Computed values

According to MACE-MPA-0 (machine-learned potential), CuNi₅Sb₂ (Amm2) has a G_VRH of 50.45 GPa and a Hill-averaged Young's modulus of 135.8 GPa.

At the PET-OMat-S (machine-learned potential) level, NbAs (I41md) shows a G_VRH of 86.38 GPa, a Hill-averaged Young's modulus of 219.8 GPa, a c11 of 258.2 GPa, a c12 of 153.2 GPa, a c13 of 108.1 GPa and a c33 of 213.0 GPa.

According to PET-MAD-S 1.6 (machine-learned potential), HfN₃TiZr (P3m1) has a G_VRH of 140.4 GPa, a Hill-averaged Young's modulus of 347.6 GPa, a c11 of 390.7 GPa, a c12 of 111.2 GPa, a c13 of 153.8 GPa and a c33 of 371.7 GPa.

According to MACE-MPA-0+D3(BJ) (machine-learned potential), Al₂GaInO₆ (R3) has a G_VRH of 100.8 GPa, a Hill-averaged Young's modulus of 260.3 GPa, a c11 of 376.1 GPa, a c12 of 158.4 GPa, a c13 of 118.9 GPa and a c33 of 332.0 GPa.